Calculated properties

SrHfV2O8 in C2/c / r²SCAN+U / ρ 4.53 g/cc / energy relative to the most stable decomposition products -2 meV/atom
Sc4NbOs4Rh in P4/m / DFT (r2SCAN) / ρ 11.54 g/cc / energy relative to the most stable decomposition products 6 meV/atom / atomisation energy per atom 6.65 eV per atom / DOS at the Fermi level 0.40 per eV per atom
tetragonal Cu4HfSc in No. 123 / DFT-PBEsol / ρ 9.07 g/cc / energy relative to the most stable decomposition products 16 meV/atom / DOS at the Fermi level 0.50 per eV per atom
hexagonal Pb4HgPd3Na in No. 191 / DFT (r2SCAN) / ρ 10.13 g/cc / energy relative to the most stable decomposition products 85 meV/atom / atomisation energy per atom 2.99 eV per atom / DOS at the Fermi level 0.73 per eV per atom
monoclinic W2La5O12 in No. 12 / r²SCAN+U / ρ 7.13 g/cc / energy relative to the most stable decomposition products 29 meV/atom
monoclinic bismuth disulfide in No. 12 / r²SCAN+rVV10 / ρ 5.66 g/cc / energy relative to the most stable decomposition products 82 meV/atom / atomisation energy per atom 3.20 eV per atom
tetragonal V2FeK2O7 in No. 113 / r²SCAN+U / ρ 2.84 g/cc / energy relative to the most stable decomposition products -4 meV/atom
tetragonal ZnNi2Mn3 in No. 123 / DFT (r2SCAN) / ρ 7.37 g/cc / energy relative to the most stable decomposition products -1 meV/atom / atomisation energy per atom 3.64 eV per atom / DOS at the Fermi level 0.37 per eV per atom
trigonal Hf2Mg2Te4IBr3 in No. 156 / r²SCAN+rVV10 / ρ 5.90 g/cc / energy relative to the most stable decomposition products 17 meV/atom / atomisation energy per atom 4.01 eV per atom
Cs5Tl3Ni8Cr12O48 in R3 / r²SCAN+U / ρ 4.68 g/cc / energy relative to the most stable decomposition products -3 meV/atom
cubic cadmium selenide in No. 216 / DFT (r2SCAN) / ρ 5.51 g/cc / atomisation energy per atom 2.56 eV per atom [expt.: density = 5.74 g/cm³ (zincblende, 300 K); CdSe (P63mc): cohesive energy = 484 kJ/mol (heats of formation)]
BeGeP2 in I-42d / DFT (r2SCAN) / ρ 3.41 g/cc / energy relative to the most stable decomposition products -41 meV/atom / atomisation energy per atom 3.95 eV per atom
rhombohedral cadmium gallate in No. 160 / DFT-PBEsol / ρ 6.52 g/cc / energy relative to the most stable decomposition products 96 meV/atom [expt.: CdGa2O4 (spinel, Fd-3m): density = 6.62 g/cm³ (X-ray density)]
rhombohedral HfInN2 in No. 166 / DFT (r2SCAN) / ρ 10.00 g/cc / energy relative to the most stable decomposition products 389 meV/atom / atomisation energy per atom 5.32 eV per atom / DOS at the Fermi level 0.39 per eV per atom
CaAl2SiS6 in P4/ncc / DFT (r2SCAN) / ρ 2.23 g/cc / energy relative to the most stable decomposition products 35 meV/atom / atomisation energy per atom 4.51 eV per atom
cubic Na3TeF in No. 221 / DFT (r2SCAN) / ρ 3.52 g/cc / atomisation energy per atom 3.13 eV per atom